We ran AMSET (on r²SCAN+U's bands) on RaPtS2 in Cmcm and found that its electron mobility in the photodiode is 9.3 cm2/V·s and its hole mobility in the photodiode is 4.1 cm2/V·s.
When Na6ZnO4 in P63mc, No. 186 is calculated with AMSET (on r²SCAN's bands), the electron mobility in the photodiode is 64.1 cm2/V·s and the hole mobility in the photodiode is 1.5 cm2/V·s.
We ran AMSET (on r²SCAN's bands) on Sr2ZrO4 in P42/ncm, No. 138 and found that its electron mobility in the photodiode is 40.4 cm2/V·s and its hole mobility in the photodiode is 2.2 cm2/V·s.
When Ba2Ag2Se3 in C2/m, No. 12 is calculated with AMSET (on HSE06's bands), the electron mobility in the photodiode is 84.5 cm2/V·s and the hole mobility in the photodiode is 15.0 cm2/V·s.
We ran AMSET (on HSE06's bands) on ordered MoTe1.5Se0.5 in P3m1, No. 156 and found that its electron mobility in the photodiode is 250.8 cm2/V·s and its hole mobility in the photodiode is 126.3 cm2/V·s.
We ran AMSET (on HSE06's bands) on GeSiS3 in C2/m, No. 12 and found that its electron mobility in the photodiode is 75.7 cm2/V·s and its hole mobility in the photodiode is 18.7 cm2/V·s.
We ran a device simulation on DFT inputs on NaCl-type BaTe (wavelength: 248, thickness: 2000, diameter: 80, bias: 5, gap: HSE06, bands: semilocal, electron mobility: 30, permittivity: 13) (remark: with an input set by hand) and found that its electron mobility in the photodiode is 30.0 cm2/V·s.
We ran AMSET (on r²SCAN's bands) on Ba6ZrO8 in Fm-3m, No. 225 and found that its electron mobility in the photodiode is 19.4 cm2/V·s and its hole mobility in the photodiode is 5.8 cm2/V·s.
When RhSbSe in P213 is calculated with AMSET (on r²SCAN's bands), the electron mobility in the photodiode is 40.6 cm2/V·s and the hole mobility in the photodiode is 329.1 cm2/V·s.
When Ag2GeTe2S in Cmc21, No. 36 is calculated with AMSET (on r²SCAN's bands), the electron mobility in the photodiode is 889.6 cm2/V·s and the hole mobility in the photodiode is 30.8 cm2/V·s.
When AgBiP2S6 in P-1 is calculated with AMSET (on r²SCAN's bands), the electron mobility in the photodiode is 15.7 cm2/V·s and the hole mobility in the photodiode is 2.5 cm2/V·s.
We ran AMSET (on r²SCAN's bands) on TlSbP2Se6 in P21, No. 4 and found that its electron mobility in the photodiode is 6.9 cm2/V·s and its hole mobility in the photodiode is 4.0 cm2/V·s.
When ordered Ge0.5Si0.5O2 in P3121, No. 152 (wavelength: 193, thickness: 2000, diameter: 80, bias: 5, gap: HSE06, bands: semilocal, hole mobility: 0.7, shift: -0.81) is calculated with AMSET (on r²SCAN's bands) (remark: with an input set by hand), the electron mobility in the photodiode is 76.3 cm2/V·s.
When Ce3GeO8 in I-42m is calculated with AMSET (on r²SCAN's bands), the electron mobility in the photodiode is 0.2 cm2/V·s and the hole mobility in the photodiode is 7.4 cm2/V·s.